With r2SCAN, we obtain for Pt2Ni5Al7 (#10) an average distance d_avg from Ni to the 8 nearest atoms of 2.502 angstrom.
Calculations on Hf2FeCo3Ni3 (P1) with r2SCAN yield an average distance d_avg from Ni to the 8 nearest atoms of 2.512 angstrom.
With r2SCAN, we obtain for Mo2CoNi3Si6 (#6) an average distance d_avg from Ni to the 8 nearest atoms of 2.375 angstrom and an average distance d_avg from Co to the 8 nearest atoms of 2.352 angstrom.